Computed values

When an unsupported (011) nanosheet comprising 8 cationic layers of orthorhombic Pca21-HfO2 (polarization along c, 2 F⁻ adsorbed on the positive surface and 2 O replaced by F on the negative surface per 37 Å² cell) is calculated with one-shot HSE06 on r2SCAN+rVV10 orbitals and geometries (remark: not checked against measurements; includes the effect of the field from its faces' net charge; the bare film is only metastable; it may have no barrier to the lower form; only metastable), the ΔE_rxn per surface charge pair for bare slab + HF → modified slab + H2O is -2.250 eV.

When BP (F-43m) with Sn on 6.25% of the B sites (2.7×10²¹ cm⁻³) (periodic array of neutral dopants, at the undoped r2SCAN lattice, no spin-orbit coupling) is calculated with r2SCAN (remark: the same calculation in HSE06 missed its lab check), the optical effective mass of the conduction electrons is 0.448 m_e and the unscreened plasma frequency is 2.87 eV.

We ran r2SCAN+rVV10 on the reaction O-H* + SiCl4 → O-SiCl3* + HCl (first ligand exchange) on wurtzite-phase ZnO(10-10) carrying 3.0 terminal OH/nm², 3.0 bridging OH/nm² and 3.0 H2O/nm² (1.34 nm² simulation cell) (remark: a surface atom is also pulled from its site) and found that its ZPE(separated products) − ZPE(separated reactants) is -0.13 eV.

When Bi_Sn in rutile tin dioxide (P42/mnm, No. 136) (most stable geometry for each charge state) is calculated with r2SCAN (remark: the supercell may bias an open shell's anisotropy; not checked against measurements), the minimum principal component of the elastic dipole tensor for q = 0 (positive = expansive) is 10.1 eV, the median of the three elastic dipole tensor eigenvalues for the defect with charge 0 (positive when the crystal tends to expand) is 11.9 eV and the highest principal component of the elastic dipole tensor, P_max (charge state 0, positive for expansion of the host) is 15.5 eV.

We ran HSE06 on r2SCAN geometries on an O atom (bonded to 4 In; 3.68 Å from the defect) at an O vacancy holding two H (charge +2; as one H on metal and a hydroxyl; the missing O was bonded to 4 In; nearest metals In at 2.0 Å, In at 2.3 Å, In at 2.4 Å, In at 2.9 Å and In at 4.0 Å) in amorphous In2O3 (remark: such values missed their lab check; a learned potential made the glass) and found that its C_Q (e²qQ/h) of ¹⁷O is 3.73 MHz.

When an Al atom (bonded to 1 F at 1.70 Å and 4 O at 1.82 to 2.03 Å; bonded to the added F; 2.3 Å into the amorphous Al2O3 from the interface) at an As dangling bond (backed by one As, one Ga and one In) with added F (charge -2; at the interface) in a stack of Al2O3 on In0.5Ga0.5As(001) with As termination is calculated with HSE06 ΔSCF (remark: atoms' shifts narrowly missed their lab check; one small model of the interface; the alloy is an ordered stand-in; the passivant doesn't stay bonded at the defect; the defect has rebonded away from its first site; the frozen core made Al's shifts 12% off in test molecules), the core-level shift (CLS) of Al 2p from its mean binding energy inside the pristine (defect-free) amorphous Al2O3 is -1.12 eV.

We ran LDA on monoclinic (P21/c) HfO2 with Er on 6.25% of the cation sites and compensating vacancies on 1.56% of the O sites (clamped to the polar phase's (111) plane at +2% biaxial strain, in its own lowest orientation, one quasi-random Hf30Er2O63 cell) (remark: not checked against measurements) and found that its film energy relative to the polar orthorhombic phase (Pca2_1) film is -4.3 meV per formula unit.

We ran DD-RSH-CAM on interstitial Pt in ZrSiO4 (I41/amd) (remark: a lower state may be missing; spin-orbit coupling matters here, and is left out; less sure for a partly filled d or f shell; a charge may not be stable; this method missed its lab check) and found that its (4+/3+) transition level above the valence band is 2.41 eV, its (4+/3+) transition level below the conduction band is 5.59 eV, its (3+/2+) triple donor level above the valence band is 2.55 eV, its (3+/2+) triple donor level below the conduction band is 5.45 eV, its (2+/+) double donor level above the valence band is 3.98 eV and its (2+/+) double donor level below the conduction band is 4.01 eV.

When P on Se's site in zinc-blende ZnSe (F-43m) (net spin 1 μB at charge 0 and 0 μB at charge -1) is calculated with r2SCAN + one-dimensional multiphonon theory with HSE06 coupling (remark: depends on the cell's size; from an extrapolated curve; near or past the s-wave limit, so it only shows fast capture; such values missed their lab check badly, and real capture can be far faster), the hole capture cross-section σp at room temperature via direct multiphonon emission, defect charge q = -1 before capture is 3.2e-13 cm².

We ran LAK on r2SCAN geometries on a Zn atom (bonded to 4 O; 3.38 Å from the defect) at interstitial H (charge -1; as a hydroxyl; nearest metals Zn at 2.3 Å, Zn at 2.5 Å, In at 2.6 Å, In at 2.6 Å and In at 2.8 Å) in In-Zn-O in the amorphous phase (In:Zn at. ratio 1:2) (remark: such values missed their lab check; a learned potential made the glass; it may ionize in a larger cell; metals trap two of the electrons, and in HSE06 such forms are almost never as stable as charge +1; includes a lasting rearrangement of the glass) and found that its electric quadrupole interaction constant C_Q(⁶⁷Zn) is -9.0 MHz.

When N on P's site next to a vacancy of P in zinc-blende GaP (F-43m) (charge 0, spin 1/2, about C1 symmetry, nucleus: Ga with 4 P at 2.36 to 2.37 Å, 3.93 Å from the atom with the most spin) is calculated with HSE06 (remark: this charge is never the stable one; the isotropic part lacks core polarization), the gallium-69 contact hyperfine constant is 79.3 MHz and the ⁶⁹Ga anisotropic hyperfine parameter b (A∥ = a + 2b) is 4.46 MHz.

When F on N's site next to Mn on Ga's site in wurtzite GaN (P63mc) (charge +1, spin 5/2, about Cs symmetry, nucleus: F with 3 Ga at 2.14 to 2.22 Å and 1 Mn at 2.29 Å, part of the defect, 2.29 Å from the atom with the most spin) is calculated with r2SCAN on HSE06 geometries (remark: in a test radical the isotropic part was over 25% off the all-electron value), the a_iso(¹⁹F) is 69.6 MHz and the anisotropic ¹⁹F hyperfine constant b (A∥ = a + 2b) is 9.19 MHz.

We ran PBEsol on r2SCAN geometries on Sb diffusing by the vacancy mechanism in Au (gold) (Fm-3m, No. 225) (substitutional on the Au site, paired with V_Au) (remark: the same calculation in r2SCAN missed its lab check on differences between solutes) and found that its activation energy of diffusion with equilibrium vacancies is 1.19 eV and its activation energy of diffusion at a fixed vacancy concentration is 0.53 eV.

When a Si dangling bond (backed by two Si and one Ge, a centre of the Pb family) near the interface of SiO2 on strained Si0.5Ge0.5(001), lattice-matched in-plane to Si (0.9 Å into the Si0.5Ge0.5 from interface 1, total charge 0, reaction: Si-H + H2O → Si-OH + H2) is calculated with HSE06 (remark: one path at one site in one model; not checked against measurements), the ETS − EFS is 1.82 eV.

When CO2 on the (211) surface of iridium precovered with 9.1 oxygen atoms per nm² (periodic surface cell of 1.09 square nanometres) is calculated with rev-vdW-DF2 (remark: this method missed its lab check on clean surfaces; the layer has a lower arrangement that the search missed; the search may have missed a lower arrangement of the layer; it binds differently on the clean surface), the adsorption energy penalty vs. the clean surface (positive = weaker binding) is 0.37 eV.

We ran HISS on O on C's site near the interface of SiO2 on the polar faces of 4H-SiC (3.6 Å into the 4H-SiC from interface 2, the C face, (000-1), of 4H-SiC against SiO2, at a site bonded to 4 Si) (remark: one site in one model; one charge is only metastable; the same calculation in HSE06 missed its lab check) and found that its (0/-1) charge transition level above the VBM of 4H-SiC is 3.94 eV.